Computed values

crystal & case & theory & remark & ⁶⁷Zn C_Q [MHz] \\
\hline
low-density a-InGaZnO4 model with ρ = 5.24 g·cm⁻³ & Zn atom (bonded to 4 O; 3.18 Å from the defect) at interstitial H (charge -1; as a hydroxyl; nearest metals Zn at 2.5 Å, In at 2.7 Å, Zn at 2.7 Å, Ga at 3.0 Å and Zn at 3.2 Å) & LAK on r2SCAN geometries & such values missed their lab check; a learned potential made the glass; metals trap two of the electrons, and in HSE06 such forms are almost never as stable as charge +1; includes a lasting rearrangement of the glass & 18.5 \\